Crystal & Space group & Case & Method & Remark & Isotropic ²⁹Si hyperfine coupling a [MHz] & Axial ²⁹Si hyperfine coupling b (A∥ = a + 2b) [MHz] \\
\hline
4H-silicon carbide & P6$_{3}$mc & ($\mathrm{V_{C}}$–$\mathrm{Sc_{Si}}$) defect complex, 4H polytype, charge 0, spin 1/2, on the hexagonal site of C and the quasi-cubic site of Si, about Cs symmetry, nucleus: Si with 4 C at 1.88 to 1.89 Å, 3.01 Å from the atom with the most spin, mean of 2 alike & DD-PBE0 on HSE06 geometries & the isotropic part lacks core polarization & -15.8 & -1.76 \\
α-quartz SiO2 & P3221 & Hf on Si's site next to Hf on Si's site, charge -1, spin 1/2, about C1 symmetry, nucleus: Si with 4 O at 1.58 to 1.63 Å, 5.15 Å from the atom with the most spin & PBEsol on HSE06 geometries & the isotropic part lacks core polarization & -14.9 & -0.79 \\
silicon-I & - & ($\mathrm{Li_{i}}$–$\mathrm{Au_{Si}}$) defect complex, charge +1, spin 3/2, about C3v symmetry, nucleus: Si with 4 Si at 2.34 to 2.40 Å and 1 Li at 2.45 Å, 4.02 Å from the atom with the most spin, mean of 3 alike & PBEsol on HSE06 geometries & the ground state is unsure; the isotropic part lacks core polarization & -1.97 & -1.49 \\
sinoite (disilicon dinitride oxide) & - & point defect $\mathrm{Co_{Si}}$, charge +1, spin 3, about C1 symmetry, nucleus: Si with 1 O at 1.63 Å and 3 N at 1.71 Å, 3.18 Å from the atom with the most spin & r2SCAN on HSE06 geometries & the isotropic part lacks core polarization & -1.99 & -0.74 \\